Calculations on YPtAs [P63mc] with WC yield a density of states within about 0.2 eV of the Fermi level of 0.318 states/eV per atom.
Calculations on TaRh2B4 [#71] (+1.5% uniaxial strain along [001]) with PBEsol yield a density of states within about 0.2 eV of the Fermi level of 0.222 states/eV per atom, an energy relative to the unstrained cell of 2.879 meV/atom and a uniaxial stress, positive in tension of 6.567 GPa.
With r²SCAN+rVV10, we obtain for B2 PdAl [#221] a density of states within about 0.2 eV of the Fermi level of 0.297 states/eV per atom, a mean Fermi velocity of 10.48 10⁵ m/s, a Drude plasma energy (mean over directions) of 8.313 eV and a resistivity times mean free path, ρλ (mean over directions) of 8.032 10⁻¹⁶ Ω m².
With HSE06, we obtain for NbNi3 [Pmmn] (+0.8% biaxial strain in the (010) plane) a density of states within about 0.2 eV of the Fermi level of 0.394 states/eV per atom, an energy relative to the unstrained cell of 1.982 meV/atom and a mean in-plane stress, positive in tension of 3.374 GPa.
Calculations on Sc4O [#221] with PBEsol (remark: doubtful) yield a density of states within about 0.2 eV of the Fermi level of 1.623 states/eV per atom.
With optB88-vdW, we obtain for scandium dioxide [#2] (+3% uniaxial strain along [001], other dimensions held) a density of states within about 0.2 eV of the Fermi level of 0.331 states/eV per atom.
With r²SCAN, we obtain for Hf2InN [P63/mmc] a density of states within about 0.2 eV of the Fermi level of 0.344 states/eV per atom.
Calculations on ruthenium monoboride [#187] (+3.6% biaxial strain in the (11-20) plane) with GW (G0W0@PBE) yield a density of states within about 0.2 eV of the Fermi level of 0.274 states/eV per atom and a mean Fermi velocity of 6.700 10⁵ m/s.
Calculations on VWAuPt [#47] (on the lattice of VWRhPt) with LDA yield a density of states within about 0.2 eV of the Fermi level of 0.987 states/eV per atom and a mean Fermi velocity of 3.292 10⁵ m/s.
With LDA, we obtain for tantalum arsenide [#187] a density of states within about 0.2 eV of the Fermi level of 0.142 states/eV per atom and a mean Fermi velocity of 3.828 10⁵ m/s.
With rev-vdW-DF2, we obtain for WMoSi2C4 [#156] a density of states within about 0.2 eV of the Fermi level of 0.396 states/eV per atom.
With r²SCAN, we obtain for SrTiPd2Al [#119] a density of states within about 0.2 eV of the Fermi level of 1.123 states/eV per atom, a Drude plasma energy (mean over directions) of 2.967 eV, a Drude plasma energy (in the basal plane) of 3.341 eV, a Drude plasma energy (along c) of 2.021 eV, a resistivity times mean free path, ρλ (mean over directions) of 14.33 10⁻¹⁶ Ω m² and a resistivity times mean free path, ρλ (in the basal plane) of 11.65 10⁻¹⁶ Ω m².
With PBEsol, we obtain for dizirconium silicide [#140] (+1.6% biaxial strain in the (001) plane) a density of states within about 0.2 eV of the Fermi level of 0.484 states/eV per atom, an energy relative to the unstrained cell of 7.660 meV/atom and a mean in-plane stress, positive in tension of 4.096 GPa.
With PBEsol+SOC, we obtain for PtPdSi [#216] a density of states within about 0.2 eV of the Fermi level of 0.473 states/eV per atom.
Calculations on Hf2Zr2CN3 [#123] with r²SCAN yield a density of states within about 0.2 eV of the Fermi level of 0.269 states/eV per atom.
With HSE06, we obtain for LuO2 [#2] (on the lattice of YO2) a density of states within about 0.2 eV of the Fermi level of 0.163 states/eV per atom.